Computed values

Crystal, Symmetry, Theory, net magnetic moment μ [μ_B/atom]
Sr2Bi2O2Se3, C2/m, r2SCAN, 0.0
SrGa2S4, Fddd, HSEsol, 0.0